| Crystal | Symmetry | Method | Remark | Mixing enthalpy with respect to P4/mmm Ti₃Co₂Cu and P4/mmm Ti₃Co₂Ag [meV atom⁻¹] |
|---|---|---|---|---|
| Ti6Co4CuAg | I4/mmm | LDA | doubtful: it includes the strain energy of another functional's geometry | 16.25 |